Relaxed structures from a DFT study of Sn on C's site at the 90° Shockley partial in C (Fd-3m)

They can include metastable forms and reference structures, such as a clean host or a free molecule. Learned potentials proposed many of the starting structures, and made any amorphous part.

The defect in the dipole's cell (C575Sn), relaxed in r2SCAN:
576
Lattice="12.3639 -12.4029 0.0097 13.8274 12.4029 -0.0127 0 0 10.0687" pbc="T T T"
C 12.941 -10.571 0.012
C 14.347 -10.037 0.017
C 14.283 -8.492 0.012
C 11.37 -7.989 0.01
C 15.705 -7.96 0.009
C 11.346 -6.433 0.008
C 15.69 -6.435 0.007
C 12.803 -5.923 0.008
C 12.82 -4.377 0.007
C 17.144 -4.413 0.006
C 14.284 -3.874 0.006
C 18.591 -3.93 0.017
C 9.9 -3.834 0.004
C 18.623 -2.403 0.026
C 9.961 -2.283 0.007
C 14.349 -2.331 0.003
C 2.363 -1.815 0.015
C 11.477 -1.787 0.006
C 2.202 -0.248 0.032
C 11.626 -0.243 0.016
C 0.717 0.261 0.014
C 4.984 0.319 0.046
C 13.11 0.259 0.002
C 13.246 1.805 0.004
C 4.839 1.894 0.007
C 8.998 1.931 0.018
C 19.144 2.206 0.014
C 14.73 2.312 -0.001
C 10.429 2.377 0.006
C 19.241 3.826 0.018
C 10.485 3.902 0.005
C 14.808 3.858 0.001
C 11.931 4.394 0.003
C 16.291 4.365 0.001
C 7.639 5.946 -0.002
C 11.954 5.925 0.002
C 16.313 5.923 0
C 9.08 6.435 0.011
C 13.4 6.438 0
C 17.783 6.448 0.002
C 9.075 7.943 0.024
C 13.385 7.978 -0.002
C 17.765 8.014 -0.003
C 10.503 8.458 -0.003
C 14.823 8.503 -0.002
C 14.761 10.049 -0.003
C 20.071 -1.941 0.112
C 8.775 0.449 0.174
C 20.38 -0.46 0.402
C 7.274 0.46 0.843
C 21.916 -0.448 1.079
C 6.948 1.946 1.139
C 7.662 -3.805 1.234
C 7.674 -2.228 1.203
C 9.264 -1.736 1.249
C 18.04 -0.37 1.233
C 15.281 0.237 1.241
C 24.751 0.23 1.245
C 8.328 2.476 1.248
C 5.484 4.459 1.231
C 10.776 -10.601 1.268
C 12.192 -10.057 1.272
C 12.113 -8.506 1.27
C 16.429 -8.469 1.261
C 9.165 -7.961 1.269
C 13.548 -7.982 1.269
C 9.157 -6.409 1.265
C 13.527 -6.44 1.267
C 17.843 -6.439 1.255
C 19.285 -5.957 1.265
C 6.169 -5.916 1.27
C 10.616 -5.902 1.268
C 14.971 -5.927 1.266
C 19.29 -4.458 1.276
C 10.627 -4.351 1.267
C 14.989 -4.395 1.265
C 6.165 -4.335 1.259
C 20.721 -3.97 1.313
C 12.106 -3.853 1.267
C 16.436 -3.901 1.264
C 16.488 -2.372 1.261
C 3.131 -2.32 1.275
C 12.172 -2.31 1.268
C 17.927 -1.904 1.267
C 22.119 -1.945 1.26
C 4.59 -1.758 1.283
C 13.658 -1.808 1.263
C 13.791 -0.264 1.256
C 4.439 -0.197 1.343
C 9.515 -0.188 1.312
C 2.898 0.293 1.304
C 10.971 0.283 1.283
C 19.562 1.577 1.341
C 11.099 1.832 1.269
C 15.428 1.783 1.255
C 2.722 1.855 1.268
Sn 21.418 2.142 1.255
C 12.56 2.329 1.265
C 16.94 2.276 1.257
C 4.107 2.404 1.259
C 17.013 3.837 1.26
C 12.632 3.87 1.262
C 8.347 3.961 1.258
C 21.489 4.101 1.26
C 18.51 4.348 1.273
C 9.785 4.425 1.262
C 14.097 4.378 1.261
C 9.8 5.935 1.267
C 14.123 5.923 1.26
C 18.524 5.934 1.264
C 11.237 6.438 1.262
C 15.583 6.441 1.259
C 11.225 7.962 1.261
C 15.565 7.994 1.258
C 12.652 8.486 1.257
C 17.02 8.529 1.258
C 12.598 10.022 1.251
C 14.009 10.561 1.254
C 13.863 12.131 1.253
C 20.717 -2.473 1.35
C 19.445 0.095 1.456
C 7.371 -0.156 2.317
C 6.209 2.471 2.435
C 12.944 -10.57 2.534
C 14.349 -10.035 2.534
C 9.918 -8.519 2.535
C 14.283 -8.494 2.528
C 11.369 -7.99 2.529
C 15.705 -7.968 2.524
C 11.346 -6.434 2.527
C 15.688 -6.443 2.523
C 8.396 -5.902 2.526
C 12.803 -5.923 2.526
C 17.124 -5.94 2.518
C 12.82 -4.379 2.525
C 17.134 -4.432 2.523
C 8.398 -4.327 2.514
C 18.573 -3.968 2.528
C 14.283 -3.875 2.524
C 5.43 -3.809 2.525
C 9.895 -3.827 2.527
C 18.585 -2.486 2.537
C 22.829 -2.411 2.528
C 9.944 -2.273 2.531
C 14.347 -2.334 2.522
C 5.39 -2.215 2.515
C 2.355 -1.817 2.529
C 11.47 -1.783 2.532
C 15.807 -1.841 2.518
C 7.021 -1.694 2.451
C 15.924 -0.292 2.508
C 24.07 -0.32 2.496
C 2.196 -0.247 2.538
C 11.62 -0.242 2.546
C 17.371 0.172 2.483
C 22.575 0.164 2.514
C 0.721 0.261 2.522
C 13.113 0.261 2.531
C 13.248 1.805 2.524
C 4.814 1.943 2.525
C 8.966 1.88 2.517
C 14.733 2.311 2.521
C 10.414 2.354 2.524
C 19.235 3.821 2.546
C 10.476 3.891 2.521
C 14.809 3.858 2.519
C 6.205 3.967 2.472
C 11.927 4.388 2.521
C 16.293 4.366 2.52
C 20.746 4.427 2.54
C 7.633 4.455 2.509
C 11.952 5.921 2.52
C 16.316 5.927 2.518
C 7.639 5.953 2.52
C 9.082 6.436 2.53
C 13.398 6.436 2.518
C 17.79 6.455 2.521
C 9.079 7.94 2.545
C 13.383 7.976 2.516
C 17.776 8.03 2.516
C 10.501 8.464 2.524
C 14.82 8.502 2.515
C 14.757 10.047 2.513
C 11.863 10.531 2.511
C 6.901 -6.419 2.553
C 19.969 -1.953 2.647
C 8.823 0.32 2.553
C 17.591 1.738 2.567
C 19.126 2.21 2.602
C 23.872 2.312 2.557
C 5.033 0.447 2.697
C 22.539 1.667 2.746
C 19.626 -0.474 2.942
C 6.523 0.456 3.376
C 18.129 -0.458 3.617
C 6.852 1.934 3.67
C 10.807 -10.585 3.805
C 12.211 -10.053 3.805
C 12.119 -8.503 3.791
C 16.428 -8.464 3.788
C 9.167 -8.002 3.791
C 13.551 -7.98 3.788
C 9.14 -6.434 3.784
C 13.528 -6.44 3.785
C 17.845 -6.439 3.774
C 19.285 -5.951 3.787
C 6.17 -5.911 3.796
C 10.61 -5.917 3.785
C 14.971 -5.928 3.783
C 19.29 -4.45 3.796
C 10.623 -4.36 3.783
C 14.988 -4.398 3.783
C 6.164 -4.335 3.787
C 20.724 -3.963 3.819
C 12.106 -3.858 3.784
C 16.433 -3.907 3.781
C 7.657 -3.805 3.772
C 16.483 -2.384 3.781
C 3.122 -2.329 3.781
C 12.173 -2.314 3.785
C 7.667 -2.224 3.753
C 17.915 -1.939 3.77
C 22.091 -1.91 3.786
C 4.559 -1.758 3.779
C 13.66 -1.809 3.782
C 9.225 -1.736 3.81
C 21.957 -0.35 3.758
C 13.793 -0.264 3.785
C 4.291 -0.19 3.84
C 15.273 0.238 3.773
C 24.763 0.24 3.763
C 2.848 0.287 3.807
C 10.921 0.29 3.818
C 11.089 1.832 3.788
C 15.417 1.787 3.789
C 2.718 1.859 3.787
C 12.558 2.327 3.782
C 16.916 2.284 3.794
C 4.107 2.42 3.786
C 8.292 2.395 3.758
C 17.009 3.842 3.785
C 8.33 3.924 3.767
C 12.631 3.87 3.78
C 21.535 3.859 3.787
C 9.775 4.407 3.778
C 14.097 4.377 3.778
C 18.512 4.351 3.793
C 5.487 4.455 3.752
C 9.794 5.926 3.784
C 14.123 5.922 3.777
C 18.524 5.935 3.784
C 11.235 6.431 3.778
C 15.582 6.439 3.777
C 11.225 7.955 3.777
C 15.564 7.991 3.774
C 12.652 8.486 3.775
C 17.015 8.525 3.774
C 12.598 10.026 3.771
C 14.012 10.563 3.772
C 13.874 12.132 3.766
C 20.713 -2.46 3.853
C 9.369 -0.192 3.858
C 20.121 1.706 3.866
C 21.623 2.276 3.853
C 20.493 0.167 3.98
C 6.43 -0.175 4.83
C 14.286 -8.491 5.048
C 11.371 -7.99 5.048
C 15.707 -7.959 5.043
C 6.917 -6.453 5.048
C 11.344 -6.437 5.044
C 15.692 -6.434 5.042
C 8.395 -5.921 5.039
C 12.802 -5.923 5.044
C 17.131 -5.929 5.036
C 12.82 -4.378 5.043
C 17.146 -4.411 5.041
C 8.401 -4.343 5.028
C 14.285 -3.873 5.041
C 5.399 -3.838 5.041
C 9.898 -3.839 5.04
C 22.827 -2.431 5.036
C 5.342 -2.286 5.03
C 9.959 -2.285 5.043
C 14.351 -2.33 5.04
C 11.475 -1.789 5.042
C 15.822 -1.837 5.033
C 6.797 -1.719 4.963
C 15.985 -0.294 5.004
C 24.096 -0.292 5.018
C 17.538 0.188 4.964
C 22.643 0.18 4.994
C 13.108 0.259 5.039
C 17.679 1.735 5.014
C 13.244 1.805 5.042
C 4.84 1.894 5.041
C 14.727 2.311 5.04
C 23.828 2.33 5.049
C 10.428 2.377 5.041
C 6.212 2.452 4.967
C 19.264 3.813 5.047
C 10.484 3.902 5.039
C 14.808 3.858 5.039
C 6.201 3.957 5.001
C 7.632 4.444 5.023
C 11.93 4.394 5.037
C 16.294 4.365 5.04
C 20.757 4.355 5.04
C 7.639 5.946 5.032
C 11.954 5.925 5.037
C 16.314 5.922 5.038
C 9.08 6.435 5.045
C 13.399 6.438 5.035
C 17.784 6.446 5.039
C 13.384 7.978 5.033
C 17.766 8.013 5.034
C 10.503 8.456 5.033
C 14.822 8.504 5.033
C 14.761 10.05 5.033
C 11.858 10.537 5.025
C 12.95 -10.567 5.056
C 14.354 -10.036 5.056
C 9.92 -8.521 5.05
C 18.592 -3.928 5.053
C 18.628 -2.401 5.062
C 20.072 -1.94 5.149
C 2.364 -1.814 5.051
C 2.204 -0.247 5.068
C 11.625 -0.244 5.052
C 0.722 0.263 5.053
C 4.984 0.32 5.08
C 22.37 1.763 5.082
C 8.997 1.931 5.052
C 19.251 2.224 5.069
C 9.076 7.942 5.058
C 8.775 0.449 5.208
C 20.401 -0.462 5.442
C 7.274 0.46 5.877
C 21.9 -0.457 6.126
C 7.674 -2.228 6.238
C 6.948 1.946 6.173
C 10.767 -10.586 6.304
C 12.194 -10.051 6.307
C 12.118 -8.503 6.304
C 16.431 -8.468 6.296
C 9.153 -8.023 6.304
C 13.552 -7.98 6.304
C 9.131 -6.445 6.3
C 13.529 -6.438 6.302
C 17.844 -6.439 6.289
C 19.285 -5.957 6.3
C 6.178 -5.933 6.304
C 10.606 -5.923 6.302
C 14.974 -5.924 6.3
C 19.29 -4.459 6.311
C 10.619 -4.363 6.301
C 14.992 -4.391 6.299
C 6.168 -4.34 6.294
C 20.721 -3.973 6.347
C 12.103 -3.859 6.302
C 16.443 -3.895 6.298
C 7.662 -3.808 6.268
C 16.501 -2.358 6.295
C 3.132 -2.32 6.309
C 12.169 -2.313 6.302
C 22.117 -1.954 6.294
C 17.951 -1.884 6.303
C 4.591 -1.756 6.317
C 13.658 -1.809 6.297
C 9.263 -1.737 6.284
C 13.792 -0.265 6.29
C 18.091 -0.324 6.266
C 9.514 -0.188 6.346
C 15.287 0.238 6.274
C 24.751 0.241 6.282
C 2.902 0.293 6.338
C 10.97 0.283 6.317
C 11.097 1.832 6.303
C 15.436 1.782 6.289
C 2.729 1.857 6.303
C 21.545 2.219 6.302
C 12.557 2.329 6.3
C 16.967 2.273 6.29
C 4.111 2.405 6.293
C 8.328 2.476 6.283
C 17.025 3.834 6.294
C 21.495 3.822 6.295
C 12.631 3.871 6.297
C 8.347 3.96 6.292
C 18.526 4.338 6.307
C 9.784 4.425 6.297
C 14.097 4.379 6.295
C 5.485 4.46 6.265
C 9.8 5.935 6.302
C 14.122 5.923 6.294
C 18.531 5.925 6.298
C 11.237 6.437 6.296
C 15.583 6.441 6.293
C 11.226 7.96 6.295
C 15.565 7.994 6.292
C 12.65 8.488 6.291
C 17.02 8.529 6.292
C 12.594 10.028 6.285
C 14.006 10.564 6.288
C 13.864 12.135 6.288
C 20.717 -2.478 6.384
C 4.441 -0.196 6.377
C 19.895 1.692 6.368
C 19.547 0.152 6.5
C 7.371 -0.156 7.351
C 8.396 -4.333 7.545
C 5.39 -2.214 7.547
C 7.021 -1.693 7.484
C 15.937 -0.288 7.536
C 24.048 -0.299 7.512
C 17.396 0.183 7.506
C 22.491 0.186 7.464
C 22.338 1.76 7.499
C 14.733 2.31 7.549
C 23.819 2.32 7.535
C 6.21 2.472 7.47
C 6.205 3.967 7.507
C 7.633 4.454 7.543
C 16.317 5.926 7.55
C 13.383 7.976 7.549
C 17.777 8.03 7.547
C 14.82 8.502 7.548
C 14.757 10.047 7.546
C 11.854 10.539 7.54
C 12.953 -10.567 7.559
C 14.355 -10.034 7.564
C 9.916 -8.526 7.557
C 14.286 -8.492 7.562
C 11.37 -7.993 7.56
C 15.707 -7.966 7.558
C 6.917 -6.454 7.56
C 11.343 -6.439 7.559
C 15.69 -6.441 7.557
C 8.393 -5.918 7.553
C 12.802 -5.924 7.559
C 17.125 -5.939 7.552
C 12.82 -4.379 7.559
C 17.137 -4.429 7.557
C 18.575 -3.965 7.561
C 14.284 -3.873 7.557
C 5.43 -3.808 7.554
C 9.892 -3.832 7.559
C 18.591 -2.481 7.57
C 22.827 -2.417 7.557
C 9.943 -2.275 7.564
C 14.35 -2.332 7.554
C 2.355 -1.817 7.562
C 11.469 -1.785 7.565
C 15.813 -1.836 7.55
C 2.198 -0.247 7.57
C 11.619 -0.242 7.58
C 0.726 0.262 7.553
C 8.822 0.32 7.587
C 13.113 0.26 7.563
C 17.641 1.734 7.568
C 13.247 1.805 7.555
C 4.815 1.944 7.56
C 8.965 1.88 7.551
C 19.243 2.229 7.614
C 10.413 2.354 7.559
C 19.26 3.813 7.587
C 10.476 3.891 7.556
C 14.811 3.858 7.551
C 11.927 4.388 7.555
C 16.297 4.365 7.551
C 20.757 4.352 7.558
C 11.952 5.921 7.554
C 7.639 5.953 7.554
C 9.082 6.435 7.565
C 13.398 6.436 7.551
C 17.792 6.452 7.552
C 9.078 7.938 7.579
C 10.502 8.461 7.557
C 19.973 -1.952 7.68
C 5.034 0.448 7.732
C 19.645 -0.466 7.974
C 6.523 0.456 8.411
C 18.133 -0.455 8.646
C 6.852 1.934 8.705
C 10.807 -10.587 8.795
C 12.21 -10.053 8.805
C 12.119 -8.504 8.817
C 16.428 -8.464 8.822
C 9.168 -8.003 8.816
C 13.551 -7.98 8.82
C 9.14 -6.434 8.813
C 13.528 -6.44 8.818
C 17.845 -6.44 8.809
C 19.285 -5.951 8.822
C 6.17 -5.91 8.808
C 10.61 -5.917 8.816
C 14.971 -5.928 8.816
C 19.29 -4.451 8.83
C 10.623 -4.36 8.816
C 14.989 -4.398 8.816
C 6.164 -4.335 8.806
C 12.106 -3.858 8.816
C 16.434 -3.906 8.814
C 7.657 -3.805 8.801
C 16.484 -2.382 8.812
C 3.122 -2.329 8.814
C 12.174 -2.313 8.817
C 7.667 -2.224 8.784
C 17.918 -1.937 8.8
C 22.089 -1.913 8.804
C 4.559 -1.759 8.812
C 13.66 -1.809 8.813
C 9.225 -1.736 8.843
C 21.95 -0.356 8.752
C 13.794 -0.264 8.814
C 15.275 0.238 8.799
C 24.761 0.237 8.779
C 2.848 0.287 8.84
C 11.089 1.832 8.822
C 15.42 1.786 8.805
C 2.718 1.859 8.819
C 12.558 2.327 8.814
C 16.922 2.282 8.798
C 21.624 2.275 8.76
C 4.107 2.42 8.82
C 8.292 2.395 8.793
C 17.011 3.841 8.81
C 8.33 3.924 8.802
C 12.632 3.87 8.813
C 21.537 3.859 8.808
C 9.775 4.407 8.813
C 14.097 4.377 8.81
C 18.513 4.351 8.824
C 5.487 4.455 8.786
C 9.794 5.925 8.818
C 14.123 5.922 8.81
C 18.524 5.935 8.812
C 11.235 6.43 8.812
C 15.582 6.439 8.809
C 11.225 7.955 8.81
C 15.564 7.991 8.807
C 12.652 8.485 8.805
C 17.015 8.525 8.806
C 12.599 10.024 8.799
C 14.012 10.562 8.801
C 13.874 12.131 8.789
C 20.724 -3.964 8.852
C 20.713 -2.463 8.884
C 4.291 -0.19 8.874
C 9.369 -0.192 8.891
C 10.921 0.29 8.852
C 20.118 1.71 8.879
C 20.494 0.166 9.017
C 22.562 1.656 9.84
C 6.43 -0.175 9.865
C 6.797 -1.72 9.996
C 15.976 -0.297 10.032
C 24.116 -0.322 10.032
C 22.688 0.139 9.951
C 17.513 0.177 9.992
C 17.632 1.735 10.019
C 23.881 2.315 10.025
C 6.211 2.451 10.002
C 6.2 3.956 10.035
C 9.92 -8.518 10.072
C 6.902 -6.416 10.054
C 8.398 -5.905 10.066
C 17.13 -5.93 10.07
C 8.403 -4.336 10.059
C 5.398 -3.839 10.07
C 22.829 -2.428 10.066
C 5.342 -2.287 10.062
C 15.816 -1.84 10.065
C 7.632 4.444 10.058
C 20.746 4.433 10.057
C 11.868 10.525 10.053
